Simulation summary

[r2SCAN+rVV10] monoclinic HfO2, space group P21/c, doped with lanthanum (12.5% of cation sites) and containing 3.12% compensating oxygen vacancies, εxx = εyy = 0% referred to the polar phase's (001) plane, this phase's own lowest-energy orientation, one SQS realization, Hf28La4O62 (remark: not checked against measurements): shortest pseudocubic lattice parameter = 5.094 Å, second-longest pseudocubic lattice parameter = 5.269 Å, longest pseudocubic lattice constant = 5.328 Å
[r2SCAN+rVV10] monoclinic HfO2 (P21/c) with 6.25% of its metal sites occupied by Si and 1.56% of its O sites empty, the vacancies being uncompensated, unstressed, disorder represented by a single Hf30Si2O63 quasirandom cell (remark: not checked against measurements): shortest pseudocubic lattice parameter = 5.091 Å, second-longest pseudocubic lattice parameter = 5.096 Å, longest pseudocubic lattice constant = 5.316 Å
[r2SCAN meta-GGA] calcium-doped o-HfO2 (Pbcn), dopant content 3.12% of cation sites, compensating oxygen-vacancy content 1.56% of oxygen sites, εxx = εyy = -3% referred to the polar phase's (001) plane, this phase's own lowest-energy orientation, one SQS realization, Hf31CaO63 (remark: not checked against measurements): shortest pseudocubic lattice parameter = 4.883 Å, second-longest pseudocubic lattice parameter = 5.093 Å, longest pseudocubic lattice constant = 5.807 Å
[r2SCAN+rVV10] P21/c HfO2 co-doped with 6.25% Gd on the cation sublattice and 3.12% F on the anion sublattice, unstressed, disorder represented by a single Hf30Gd2O62F2 quasirandom cell (remark: not checked against measurements): shortest pseudocubic lattice parameter = 5.127 Å, second-longest pseudocubic lattice parameter = 5.203 Å, longest pseudocubic lattice constant = 5.285 Å